Simulation summary

Compound, Symmetry, Case, Functional, Remark, Result
Cu₃TeS₃Cl, R3m, "+1% (11-20) biaxial strain, out-of-plane dimension fixed", PW91, doubtful, directionally averaged hole effective mass (harmonic mean) 0.971 m0
ordered CsSn₀.₅Ge₀.₅Cl₃, P4/mmm, -, DFT-PBEsol, doubtful: the gap is so narrow that the bands may be inverted, directionally averaged hole effective mass (harmonic mean) 0.043 m0
ordered Ba₀.₅Sr₀.₅TiO₃, Fm-3m, -, DFT (LDA), doubtful: it includes the strain energy of another functional's geometry, formation enthalpy -3.5 eV/atom
Pb2TiNbO6, P4/mmm, -, SevenNet-0 (machine-learned potential), -, formation enthalpy -2.1 eV/atom